First-principles data

When the gas-phase ion-pair formation e⁻ + (SiMe2OMe)2O → CH3Si(O)(CH3)OSi(CH3)2OCH3⁺ (rearranged) + CH3⁻ + e⁻ (parent molecule: 1,3-dimethoxytetramethyldisiloxane) is calculated with PBE0-D3(BJ)//ωB97X-D3(BJ) (remark: not checked against measurements), the thermochemical threshold energy at 0 K is 8.78 eV.
We ran HSE06 + Boltzmann transport with a constant mean free path on melonite (NiTe2) (geometry optimized at the r²SCAN level) (remark: the same calculation in r2SCAN missed its lab check; without dispersion, so weakly bound layers or chains may lie too far apart; a component's sign depends on the scattering that is assumed) and found that its ordinary weak-field Hall coefficient at 295 K (negative if electron-like) (field along a) is -3.86 ×10⁻¹⁰ m³/C, its ordinary weak-field Hall coefficient at 295 K (negative if electron-like) (field along c) is -4.07 ×10⁻¹⁰ m³/C and its ordinary weak-field Hall coefficient at 295 K (negative if electron-like) (averaged over directions) is -3.93 ×10⁻¹⁰ m³/C.
When SiClCH3(ads) → CH3(ads) + SiCl(ads) on NbSi2(10-12) with Si termination is calculated with RPBE//rev-vdW-DF2 (remark: the surface itself rearranges), the activation barrier from the adsorbed reactant is 1.17 eV.
We ran RPBE ΔSCF on r2SCAN+rVV10 geometries on an N atom (bonded to 3 C, and to Mo of the surface) of intact adsorbed NMe3 on bare Mo(110) slab (surface concentration Γ = 0.89 nm⁻²) (remark: not checked against measurements) and found that its core-level N 1s binding-energy shift (relative to N bonded to 3 C in gaseous NMe3, after adding the adsorbate-free surface's work function) is 0.09 eV.
When the Cl-loss channel forming HfHCl2⁻ in DEA to gaseous HfHCl3 is calculated with ωB97M-V//ωB97X-D3(BJ) (remark: not checked against measurements), the thermochemical threshold energy at 0 K is 4.36 eV.
When H-covered Cu(111) at a coverage of 18.2 H atoms/nm², starting from the clean surface (0.66 nm² surface cell) is calculated with r2SCAN+rVV10 (remark: this method missed its lab check on level shifts), the work function is 4.89 eV and the change in work function from the unmodified surface is -0.05 eV.
We ran r2SCAN+rVV10 on wurtzite AlN with Si on 4.17% of the cation sites and C on 4.17% of the anion sites (stress-free, one quasi-random Al46Si2C2N46 cell) (remark: this method missed its lab check) and found that its electromechanical coupling kt² is 6.7 %.
We ran transition-state theory on r2SCAN+rVV10 on the reaction Si-Si + NH3 → Si-NH2 + H-Si of one molecule with one Si-Si bond in amorphous SiOₓ with x = 1.5 (modelled as Si44O66) (at one 2.34 Å bond picked as typical, with the attacked Si bonded to 2 O and 2 Si, and the leaving Si to 4 Si at angles of 96°, 97° and 104° to the bond) (remark: not checked against measurements; the glass is a bond-switching model; other bonds change too; the highest of 2 saddles; no tunnelling or back reaction) and found that its log10 of the rate per bond in s⁻¹ (in equilibrium with the gas at 1 bar, 400 °C) is -15.2 and its log10 of the rate per bond in s⁻¹ (in equilibrium with the gas at 1 bar, 900 °C) is -6.7.
When Rh on Al's site in α-Al2O3 [R-3c] (charge 0, atom: O with 3 Al at 1.85 to 2.01 Å and 1 Rh at 2.02 Å, 2.0 Å from the defect) is calculated with r2SCAN ΔSCF (remark: such values missed their lab check), the core-level O 1s binding-energy shift (relative to the perfect crystal) is 0.08 eV, the initial-state part of the O 1s shift (relative to the perfect crystal) is 0.56 eV and the final-state (screening) part of the O 1s shift (relative to the perfect crystal) is -0.48 eV.
When the fragmentation of surface-bound Ni(CH3CH(CH3)NCHCNCH(CH3)CH3) into adsorbed atomic nickel and adsorbed CH3CH(CH3)NCHCNCH(CH3)CH3 on the silicon-terminated NiSi2(111) facet is calculated with rev-vdW-DF2 (remark: this method missed its lab check; no saddle, as the path falls straight to the products), the energy of the proposed path's top above the adsorbed reactant is 0.50 eV.
When N on O's site in amorphous In-Ga-Zn oxide (In:Ga:Zn = 1:1:4) (at an O site originally bonded to Zn at 1.90 Å, Zn at 1.91 Å, In at 2.07 Å) is calculated with HISS (remark: a learned potential made the glass; not checked against measurements, and a related check on crystals missed; a single hole may be bound too weakly; one site in one model; may include the glass's own relaxation), the transition level below conduction band (0/-1) is 1.04 eV and the transition level above valence band (0/-1) is 2.27 eV.
When wurtzite Ga0.75Sc0.25N with Y on 16.7% of the cation sites (stress-free, one quasi-random Ga28Sc12Y8N48 cell, single domain) is calculated with DFT-HSE06 (remark: not checked against measurements), the elastic constant C11 is 252 GPa, the elastic constant C12 is 135 GPa, the elastic constant C13 is 120 GPa, the elastic constant C33 is 188 GPa and the elastic constant C44 is 76 GPa.
We ran transition-state theory on r2SCAN-D4//PBE0-D3(BJ) on the gas-phase reaction MoO2Cl2 + HF → MoO2FCl + HCl (remark: not checked against measurements; the barrier from the reactants' complex may be much higher) and found that its log10 of the rate per molecule in s⁻¹ under 100 Pa of the co-reactant (200 °C) is -0.6, its log10 of the rate per molecule in s⁻¹ under 100 Pa of the co-reactant (300 °C) is 0.0 and its log10 of the rate per molecule in s⁻¹ under 100 Pa of the co-reactant (400 °C) is 0.4.
When the aqueous equilibrium [In(C2H4NO2)(H2O)4]²⁺ ⇌ [In(C2H4NO2)(OH)(H2O)3]⁺ + H⁺ (ligand, in any protonation state: glycinate) is calculated with ωB97M-V/SMD//B3LYP-D4 with 12 explicit outer waters plus a DLPNO-CCSD(T) correction found without them (remark: the same calculation in ωB97M-V/SMD missed its lab check; the method's mean absolute error on like measurements is 1.9 log units), the pKa at 25 °C is 3.7.
We ran r2SCAN-D4//ωB97X-D3(BJ) on the gas-phase ion-pair formation e⁻ + IrCp(C2H4) → Ir(C2H4)⁺ + Cp⁻ + e⁻ (remark: not checked against measurements) and found that its thermochemical threshold energy at 0 K is 9.69 eV.
We ran ωB97X-D3(BJ) on the gas-phase reaction SiCl(CH3)3 + Si(CH3)(OSiH3)3 → Si(CH3)4 + SiCl(OSiH3)3 (second reactant: a molecular model of a methyl; surface modeled: a low-k organosilicate) and found that its reaction entropy at 298 K and 1 bar is 11.1 J/(mol K) and its zero-point contribution to the reaction enthalpy is -2.0 kJ/mol.
When adsorbed TiF on Al-terminated Al3Ti(110) is calculated with r2SCAN+rVV10//rev-vdW-DF2 (remark: the same calculation in rev-vdW-DF2 missed its lab check), the formation energy (against Ti(s), HF(g) and H2(g)) is -1.92 eV.
We ran scalar-relativistic Hartree-Fock on an isolated neutral Be–I atom pair (pair energy minus the sum of the isolated-atom energies, lowest state found) (remark: not checked against measurements) and found that its interaction energy (1 Å apart) is 52.73 eV, its interaction energy (1.1 Å apart) is 36.17 eV, its interaction energy (1.2 Å apart) is 24.41 eV, its interaction energy (1.3 Å apart) is 15.93 eV, its interaction energy (1.4 Å apart) is 9.848 eV and its interaction energy (1.5 Å apart) is 5.561 eV.
We ran scalar-relativistic r2SCAN on an isolated neutral Ar–As atom pair (lowest state found, φ defined by V(r) = (Z_1Z_2e²/4πε_0r)φ(r)) (remark: not checked against measurements) and found that its screening function (3 Å apart) is 7.31e-05, its screening function (3.25 Å apart) is 3.23e-05 and its screening function (3.5 Å apart) is 1.2e-05.
We ran DFT-PBEsol on non-polar orthorhombic (Pbcn) Hf0.5Zr0.5O2 with Sc on 6.25% of the cation sites, compensating vacancies on 1.56% of the O sites and uncompensated vacancies on 1.56% of the O sites (σ = 0, single SQS configuration, Hf15Zr15Sc2O62) (remark: not checked against measurements; an electronic state is unsure) and found that its energy relative to the polar Pca21 phase is 114.5 meV per formula unit.
When Li2Sb [P-62c] is calculated with DFT-r2SCAN, the lattice constant a is 7.941 Å and the lattice constant c is 6.520 Å. When it is measured, a = 7.946, c = 6.527 Å (Mg2Ga type, X-ray diffraction).
We ran r2SCAN+rVV10 on tetrakis(dimethylamido)hafnium adsorbed on a full inhibitor layer of ethanol (bound by EtOH + OH* → C2H5O* + H2O; 4.1 per nm²) on OH-terminated amorphous TiO2 (4.1 OH nm⁻²) (1.46 nm² supercell) (remark: one patch of a glass that a learned potential made) and found that its shortest distance from the molecule's N to the surface's Ti is 2.13 Å, its shortest distance from the molecule's Hf to an inhibitor's O is 2.19 Å, its height of the precursor's Hf above the undisturbed layer's top heavy atom is 0.2 Å and its net Bader charge of the adsorbed molecule is 0.15 e.
We ran rev-vdW-DF2 on AlCl/Ir(111) (surface cell area 1.03 nm²) and found that its work function (9.7 per nm²) is 4.62 eV, its mean Bader charge per adsorbate (9.7 per nm²) is 1.25 e, its work function (10.7 per nm²) is 5.01 eV and its mean Bader charge per adsorbate (10.7 per nm²) is 1.28 e.
When gaseous SiH2(CF3) (name: dihydrido(trifluoromethyl)silicon) is calculated with ωB97X-D3(BJ), the Si-H distance (center to ligand) is 1.482 Å, the Si-C distance is 1.937 Å, the smallest C-Si-H angle is 107 degrees, the largest C-Si-H angle is 108 degrees and the H-Si-H angle is 113 degrees.
When the gas-phase reaction Ti(N(CH3)2)2Cl2 → Ti(CH3NCH2)(N(CH3)2)Cl2 + H is calculated with r2SCAN+rVV10//PBE0-D3(BJ) (remark: not checked against measurements), the reaction enthalpy at 298 K is 337.4 kJ/mol.
When the gas-phase dissociative electron attachment e⁻ + GaMe(OSiMe3) → Ga(OSiMe3) + CH3⁻ is calculated with PBE0-D3(BJ)//ωB97X-D3(BJ) (remark: not checked against measurements), the thermochemical threshold energy at 0 K is 0.91 eV.
When AlMe3 adsorbed on fluorinated MgO(111), with 13.1 bridging F per nm² (coverage 1.09 per nm², intact) is calculated with ωB97M-V//r2SCAN+rVV10 (remark: not checked against measurements; counts from the monomer, though the vapour can be largely dimers), the adsorption energy (negative if bound) is -0.47 eV.
We ran DFT (LDA) on Y-doped tetragonal (P42/nmc) Hf0.5Zr0.5O2 with Y on 6.25% of cation sites and compensating vacancies on 1.56% of O sites (epitaxially strained to the (111) plane of the polar phase at +2% biaxial strain, in its own lowest-energy orientation, single Hf15Zr15Y2O63 SQS) (remark: not checked against measurements; the tetragonal cell is distorted, and is tetragonal only on average) and found that its mean optical permittivity is 5.25.
We ran r2SCAN-D4//ωB97X-D3(BJ) on the gas-phase dissociative ionization e⁻ + Zr(NMe2)(OH) → Zr(NMe2) + OH⁺ + 2 e⁻ (remark: not checked against measurements; a ground state's spin is unsure) and found that its thermochemical threshold energy at 0 K is 18.49 eV.
We ran DFT-r2SCAN on S at the coincidence interface of Mo(110) with Si-terminated 3C-SiC(111) (most stable site, one solute atom per 0.84 nm², matched at 6:5 surface cells, rotated by 19.5°, SiC strained by 2.3% and 0.2%) (remark: an idealized interface, with no sites tried inside the SiC) and found that its shortest S-Mo distance from the solute is 2.32 Å, its shortest S-Si distance from the solute is 2.85 Å, its shortest S-C distance from the solute is 3.10 Å, its Bader charge of the S solute is -0.98 e and its Voronoi volume of the S solute is 16.2 Å³.
We ran DFT-PBEsol on Ir vacancy in IrSi [Pnma] (remark: the same calculation in r2SCAN missed its lab check on diffusion in compounds; the perfect crystal would probably distort at 0 K; a lower path may exist; the crystal distorts easily, so it may depend on the cell) and found that its migration barrier (along a) is 2.71 eV, its migration barrier (along b) is 2.91 eV and its migration barrier (along c) is 2.91 eV.
We ran ωB97M-V//ωB97X-D3(BJ) on the gas-phase abstraction Ni(tmeda)Cl2 + H → Ni(tmeda)Cl + HCl (tmeda: tetramethylethylenediamine) (remark: this method missed its lab check on activation energies) and found that its activation enthalpy at 298 K (from separated reactants, doublet path) is -76.6 kJ/mol.